Simulation summary

## BaAg2InSe4 (I-42m), (100) surface, 10.8 Å film
HISS results
work function: 6.3 eV

## Ge1 Li2 Ra1 Se4 (I-42m, tetragonal), neutral Ra vacancy (VRa), 32-site supercell, all Δμ = 0 relative to the elemental phases
GGA-PBEsol results
remark: doubtful
defect formation energy: 6.7 eV